Simulation summary

The P self-interstitial in BeP2Si (space group I-42d) was studied in r2SCAN with HSE06 band edges (remark: further charges may be stable), where its trap level Et − Ev (−/+) equals 1.29 eV and its trap depth Ec − Et (−/+) equals 0.59 eV.